Simulation summary

When an unsupported 6-cation-layer ZrO2 (001) slab cleaved from the monoclinic P21/c phase (2×1 cell, bare, doped with 1 Ti for Zr per 54 Å² cell, dopants in the outermost cation layer) is calculated with PBEsol on r2SCAN+rVV10 geometries (remark: not checked against measurements), the solution energy (taking up rutile TiO2 and giving off monoclinic ZrO2) is -0.583 eV per Ti and the change on doping in the vacuum-level step (face near the dopants minus far face) is -0.09 eV.